DFT results

| Formula | Symmetry | System | Method | Remark | Surface energy [J/m²] |
|---|---|---|---|---|---|
| Sc₄HfN₄ | #166 | (101̄1) slab, film 11.0 angstroms in thickness | HSE03 | doubtful: it includes the strain energy of another functional's geometry | 2.3 |